DFT results

- amorphous InGaZnO4, O atom (bonded to 1 In and 3 Zn; 3.39 Å from the defect) at an O vacancy holding one H (charge +1; as H on metal; the missing O was bonded to 2 In, 1 Ga and 1 Zn; nearest metals In at 2.0 Å, Zn at 2.1 Å, Ga at 2.2 Å, In at 2.8 Å and Zn at 3.2 Å): DFT (r2SCAN) (remark: not checked against measurements; a learned potential made the glass; without the cell's charged background, about 0.2 eV higher per unit of positive charge; with the core hole its sign may differ) initial-state O 1s core-level shift (CLS) from the mean O binding energy in the defect-free film 0.30 eV, initial-state O 1s core-level shift (CLS) from the same atom's binding energy in the pristine structure 0.19 eV